DFT results

At the r²SCAN+rVV10 level, trimethylindium adsorbed on a full inhibitor layer of (dimethylamino)trimethylsilane (bound by SiMe3(NMe2) → SiC5H14N* + ½ H2; 2.0 per nm²), less one molecule per cell, on bare molybdenum(110) (slab cell with a surface area of 1.54 nm²) shows a shortest distance from the molecule's C to the surface's Mo of 2.70 Å, a height of the precursor's In above the undisturbed layer's top heavy atom of -0.3 Å and a net Bader charge of the adsorbed molecule of -0.06 e.